r2SCAN+rVV10 gives tetragonal Ti$_{4}$O$_{5}$ (001) on cubic TiC (100) a W$_{sep}$ of 3.77 J/m², a d$_{min}$ (film–substrate) of 2.01 Å and a ΔΦ (film relative to the substrate) of -2.42 eV.
r2SCAN+rVV10 gives orthorhombic LaRh (010) on trigonal SrZn$_{2}$As$_{2}$ (10$\bar{1}$1) (remark: this method failed a lab check: work of separation) a W$_{sep}$ of 1.37 J/m².